NbRb3SeTe3 [R3m, No. 160] by r²SCAN+rVV10 -> mean electron mass 1.10 electron masses
BaGaMg2Ru [P4/mmm, No. 123] by r2SCAN -> electrons per atom (filled shells, Ba 5p) 6.0, band centre from the Fermi level (filled shells, Ba 5p) -14.05 eV, electrons per atom (filled shells, Ru 4d) 8.1, band centre from the Fermi level (filled shells, Ru 4d) -1.64 eV, electrons per atom (filled shells, Ga 4s) 1.5, band centre from the Fermi level (filled shells, Ga 4s) -5.74 eV
AgCl6K3Mg [R-3m, No. 166] by r²SCAN+rVV10 -> nearest neighbours (Mg–Cl) 2.52 Å, nearest neighbours (Ag–Cl) 2.76 Å, nearest neighbours (K–Cl) 3.06 Å
In3Se2S2 [C2/m] by r2SCAN -> elastic constant (C11) 79.2 GPa, elastic constant (C12) 26.4 GPa, elastic constant (C13) 26.8 GPa, elastic constant (C22) 111 GPa, elastic constant (C23) 29.9 GPa, elastic constant (C33) 88.2 GPa